Calculated properties

Compound	Space group	Case	experiment	Method	Remark	Result
Ti3VTe8	R-3m	-	-	rVV10	-	density of states within about 0.4 eV of the Fermi level 0.629 states/eV per atom; spin polarisation near the Fermi level 24.28 %; shear modulus (Hill average) 12.32 GPa; Young's modulus (Hill average) 32.55 GPa; elastic constant C11 65.86 GPa; elastic constant C12 20.30 GPa
LaRu₂Ga₃	P6/mmm, hexagonal	-	-	DFT (PBEsol)	-	density of states within about 0.4 eV of the Fermi level 0.790 states/eV per atom
V2Se3	P21/m	(010) surface, 8.2 Å film	-	r2SCAN meta-GGA	-	density of states within about 0.2 eV of the Fermi level 0.681 states/eV per atom
Nb₇Mo₅	Cmmm, orthorhombic	molybdenum-site vanadium (next to 4 Mo and 4 Nb), 1/10 substitution	-	DFT (PBEsol)	-	density of states within about 0.4 eV of the Fermi level 0.897 states/eV per atom
Hf₂IrAl₃(10-10) slab	P6₃/mmc, hexagonal	13.5-Å-thick slab	-	N12	-	calculated band gap 0.0 eV
PtNi₅Al₆(010) slab	Cmmm, orthorhombic	18.5-Å-thick slab	-	r2SCAN meta-GGA	-	surface energy 1.8 J/m²
LaPt₂B₂C	I4/mmm, tetragonal	carbon-site nitrogen (NC), 1/5 substitution	-	SOGGA	doubtful: it includes the strain energy of another functional's geometry	substitution energy -2.1 eV
NbW₂Ge₂Si₄(110) slab	I4mm, tetragonal	4.6-Å-thick slab	-	r2SCAN meta-GGA	-	work function 4.5 eV
Co₂Pt₅Ni₃(100) slab	C2/m, monoclinic	16.3-Å-thick slab	-	r2SCAN meta-GGA	-	surface energy 2.3 J/m²
Ca₄YSe₅	I4/mmm, tetragonal	-	-	DFT (PBEsol)	-	density of states within about 0.4 eV of the Fermi level 0.177 states/eV per atom
BaScAuTe₃(110) slab	P2₁/m, monoclinic	11.5-Å-thick slab	-	HSEsol	-	ionization potential 4.7 eV
La₂Nb₂O₅S₂	I4/mmm, tetragonal	-	-	r2SCAN+D3(BJ)-ATM	-	energy of formation -2.9 eV per atom
Bi₂Sb₂STe₅	P2/m, monoclinic	sheet, 2 layers thick	-	r2SCAN+D3(BJ)	-	hole mass (harmonic mean over directions) 0.522 m_e
PdAu4Ag3	I4/mmm	(100) surface, 4.0 Å film	-	EAM (force field)	-	surface energy 1.1 J/m²
In₅Al₂As₇	I-4m2, tetragonal	neutral arsenic vacancy defect (VAs) (site 3 of 4), periodic cell with 28 atoms	-	HSE06 hybrid DFT	-	calculated widest gap near the Fermi level 0.227 eV; calculated gap between filled and empty levels 0.000 eV
fcc Ni(111) slab	-	14.0-Å-thick slab	Ni (Fm-3m): mean surface energy 2.3 J/m²	PET-OMat-S (machine-learned potential)	-	surface energy 2.0 J/m²